First-principles data

Q³ α-cristobalite SiO2(101) surface (4.9 SiOH nm⁻²), band of the Si-O stretch of O bonded to Hf and Si (mixed with the Hf-O stretch of O bonded to Hf and Si; one mode per cell) at the reacting site before the step O-Hf(NEtMe)(OH)2* + H2O → O-Hf(OH)3* + HNEtMe (earlier: Hf(NEtMe)4 binds at O-H and loses NEtMe as HNEtMe, then H2O replaces the grafted group's NEtMe with OH, releasing HNEtMe (twice)), 1.6 nm² cell by DFT-PBEsol (remark: not checked against measurements; rough, from few k-points) → IIR per cell (in-plane, x + y) 110 km/mol